DFT results

compound & case & functional & remark & result \\
\hline
isolated neutral Br–Sr atom pair & lowest state found, E(AB) − E(A) − E(B) & scalar-relativistic PBE0 & not checked against measurements & potential energy of interaction with the atoms 0.3 Å apart 8470.5 eV; potential energy of interaction with the atoms 0.35 Å apart 5728.4 eV; potential energy of interaction with the atoms 0.4 Å apart 3963.2 eV; potential energy of interaction with the atoms 0.45 Å apart 2850.6 eV; potential energy of interaction with the atoms 0.5 Å apart 2127.0 eV; potential energy of interaction with the atoms 0.6 Å apart 1149.9 eV \\
isolated neutral Zn–Lu atom pair & lowest state found, E(AB) − E(A) − E(B) & scalar-relativistic CCSD(T) & not checked against measurements & potential energy of interaction with the atoms 0.9 Å apart 249.1 eV; potential energy of interaction with the atoms 1 Å apart 154.4 eV; potential energy of interaction with the atoms 1.1 Å apart 97.84 eV; potential energy of interaction with the atoms 1.2 Å apart 62.86 eV; potential energy of interaction with the atoms 1.3 Å apart 41.06 eV; potential energy of interaction with the atoms 1.4 Å apart 27.38 eV \\
isolated neutral Cs–Ir atom pair & lowest state found, E(AB) − E(A) − E(B) & scalar-relativistic r²SCAN & not checked against measurements; lacks spin-orbit coupling, which matters here & potential energy of interaction with the atoms 1.2 Å apart 133.3 eV; potential energy of interaction with the atoms 1.3 Å apart 84.13 eV; potential energy of interaction with the atoms 1.4 Å apart 52.79 eV; potential energy of interaction with the atoms 1.5 Å apart 32.62 eV; potential energy of interaction with the atoms 1.6 Å apart 19.59 eV; potential energy of interaction with the atoms 1.8 Å apart 5.852 eV \\
isolated neutral H–Zr atom pair & lowest state found, E(AB) − E(A) − E(B) & scalar-relativistic r²SCAN & not checked against measurements; r2SCAN's free Zr atom has a configuration that isn't the lowest in CCSD(T) & potential energy of interaction with the atoms 0.9 Å apart 14.44 eV; potential energy of interaction with the atoms 1 Å apart 8.574 eV; potential energy of interaction with the atoms 1.1 Å apart 4.703 eV; potential energy of interaction with the atoms 1.2 Å apart 2.068 eV; potential energy of interaction with the atoms 1.3 Å apart 0.237 eV; potential energy of interaction with the atoms 1.4 Å apart -1.001 eV \\